Task: estimate the DFT (r2SCAN) result for MgHfGa6 (space group P4/mmm).
Answer: electronic density of states at the Fermi level N(EF) 0.35 per eV per atom